First-principles data

formula, symmetry, case, method, remark, result
full-Heusler TiRu2Al, -, -, MS2, -, V/N 13.8 Å³/atom
Al4 Ga2 P3 Sb3, No. 115, -2.4% biaxial strain in the (001) plane, PBEsol+D3, -, harmonic mean of the directional hole effective masses 0.191 m₀
MgPbSn2Se4, P2/m, -, r²SCAN, -, formation enthalpy -0.68 eV atom⁻¹
Ge4 N3 P5, No. 146, -, HSE06, -, calculated band-gap energy 0.00 eV
Y4Ag3Zn, P4/mmm, -, HSE06, doubtful: it includes the strain energy of another functional's geometry, formation enthalpy -0.36 eV atom⁻¹
Al1 Fe1 H6 Na1, No. 149, +1.5% biaxial strain in the (0001) plane, TASK, -, calculated Eg (direct) 1.893 eV
Ac2OH4, R-3m, -, TM, -, harmonic mean of the directional hole effective masses 0.662 m₀
Cd2 Mn2 S1 Se3, No. 1, "+2.4% uniaxial strain along [001], other dimensions held", CAM-B3LYP, -, largest local spin magnetic moment μ_spin 4.494 μB
C2 Ge1 Si1 Sn4, No. 6, at 4 GPa, TM, -, average DOS within approximately ±0.2 eV of the Fermi level 0.230 states/eV per atom
monoclinic silver(I) carbonate, -, +1% uniaxial strain along [001], r²SCAN, -, "strain energy 0.098 meV/atom; σ (uniaxial, tension positive) 0.352 GPa"
Nb1 Si4 Ti1, No. 12, -, PBEsol, -, average DOS within approximately ±0.4 eV of the Fermi level 0.422 states/eV per atom
Hf3Co3GeSi2, P-6, on the lattice of Ti3Co3GeSi2, PBEsol, -, average DOS within approximately ±0.2 eV of the Fermi level 0.603 states/eV per atom
Ag1 Al2 I1 S3, No. 8, -, PET-OMat-S (machine-learned potential), -, formation enthalpy -0.83 eV atom⁻¹
Pd2 Sn7 Y3, No. 166, -, MACE-MPA-0 (machine-learned potential), -, lowest optical phonon frequency at Γ (imaginary shown as negative) -61.45 cm-1
Co4 Ge1 Pd4 Si3, No. 6, -, PET-OMat-S (machine-learned potential), -, bulk modulus B 174 GPa
TiIrCoPt, F-43m, -, WC, -, total magnetic moment per atom 0.38 μB/atom